Calculated properties

LiNbO3-type magnesium metasilicate was studied in PBEsol+D3(BJ), where its mean electron mass equals 0.43 m_e.